{"formula": "RaSr2Pb6As6", "sg": "P-31m", "xc": "MS0", "formation energy per atom [eV atom⁻¹]": -0.42}
{"formula": "NbW2Ge2Si4", "sg": "Fmm2", "xc": "HSE06", "remark": "doubtful: it includes the strain energy of another functional's geometry", "formation energy per atom [eV atom⁻¹]": -0.28}
{"formula": "YbGa2P2", "sg": "P-3m1", "xc": "PBEsol", "formation energy per atom [eV atom⁻¹]": -0.55}
{"formula": "Ta3Mo4", "sg": "I4/mmm", "xc": "PBEsol", "formation energy per atom [eV atom⁻¹]": -0.19}
{"formula": "SrTiPb2O6", "sg": "P4mm", "xc": "MACE-MPA-0 (machine-learned potential)", "remark": "doubtful: it relaxed to a cell whose proportions differ from the given one's by over 8%", "formation energy per atom [eV atom⁻¹]": -2.16}
{"formula": "Ti4PbSiN2", "sg": "P2/m", "xc": "PBEsol", "formation energy per atom [eV atom⁻¹]": -1.11}
{"formula": "NaNbF3", "sg": "Imma", "xc": "LDA", "remark": "doubtful: it includes the strain energy of another functional's geometry", "formation energy per atom [eV atom⁻¹]": -2.29}
{"formula": "HfZrSi2O8", "sg": "P-42m", "xc": "HSE06", "formation energy per atom [eV atom⁻¹]": -2.71}
{"formula": "MoSeTe", "sg": "P1", "xc": "PET-OMat-S (machine-learned potential)", "remark": "doubtful: it includes the strain energy of another functional's geometry", "formation energy per atom [eV atom⁻¹]": -0.40}
{"formula": "BaPbPCl", "sg": "R3m", "xc": "PBEsol", "formation energy per atom [eV atom⁻¹]": -1.22}
{"formula": "MgSn4N5", "sg": "Immm", "xc": "r2SCAN+SOC", "remark": "doubtful: it includes the strain energy of another functional's geometry", "formation energy per atom [eV atom⁻¹]": 0.26}
{"formula": "Hg2Zn4S2Te3Se", "sg": "Cm", "xc": "PET-OMat-S+D3(BJ) (machine-learned potential)", "formation energy per atom [eV atom⁻¹]": -0.38}
{"formula": "CoCu3Al4", "sg": "P4/mmm", "xc": "vdW-DF-cx", "remark": "doubtful: it includes the strain energy of another functional's geometry", "formation energy per atom [eV atom⁻¹]": -0.28}
{"formula": "monoclinic Ga2O3", "measured": "formation enthalpy -260.3 kcal/mol (β, 298 K)", "xc": "LDA", "remark": "doubtful: it includes the strain energy of another functional's geometry", "formation energy per atom [eV atom⁻¹]": -2.20}
{"formula": "Mo2AuSe4", "sg": "Fd-3m", "xc": "r2SCAN+rVV10", "remark": "not the ground state", "formation energy per atom [eV atom⁻¹]": -0.27}
{"formula": "HgRhF6", "sg": "R-3", "xc": "HSE06", "formation energy per atom [eV atom⁻¹]": -1.61}
{"formula": "GeO2", "sg": "C2/m", "measured": "GeO2 (phase not stated): formation enthalpy -580 kJ/mol (298 K)", "xc": "SCAN", "remark": "doubtful: it includes the strain energy of another functional's geometry", "formation energy per atom [eV atom⁻¹]": -1.81}
{"formula": "Cd3SnSi2O8", "sg": "C2/m", "xc": "LDA", "remark": "doubtful: it includes the strain energy of another functional's geometry", "formation energy per atom [eV atom⁻¹]": -1.98}
{"formula": "Mn3Se4", "sg": "P6_3/m", "case": "ferromagnetic", "xc": "MS0", "remark": "doubtful: it includes the strain energy of another functional's geometry", "formation energy per atom [eV atom⁻¹]": -0.60}
{"formula": "FeCo8", "sg": "I4/mmm", "xc": "PET-OMat-S (machine-learned potential)", "formation energy per atom [eV atom⁻¹]": 0.01}
{"formula": "Cu2VAlO4", "sg": "P-3m1", "xc": "r2SCAN", "formation energy per atom [eV atom⁻¹]": -2.09}
{"formula": "Ti6InSn", "sg": "Pmm2", "xc": "OFR2", "remark": "doubtful: it includes the strain energy of another functional's geometry", "formation energy per atom [eV atom⁻¹]": -0.24}
{"formula": "LiLuRhSb", "sg": "F-43m", "xc": "HSE06", "formation energy per atom [eV atom⁻¹]": -1.02}
{"formula": "Sr2Ta3O8", "sg": "C2/m", "xc": "SCAN+rVV10", "remark": "doubtful: it includes the strain energy of another functional's geometry", "formation energy per atom [eV atom⁻¹]": -2.97}